First-principles data

When MoWPt4Si6 in Pm (-2% biaxial strain in the (001) plane) is calculated with GGA-PBEsol, the N(E) within ~0.4 eV of E_F is 0.212 states/eV per atom, the strain energy is 15.68 meV per atom and the ⟨σ_∥⟩ (tension positive) is -8.674 GPa.
We ran TM on AgInSeTe in R3m and found that its ΔE_f is -0.15 eV per atom.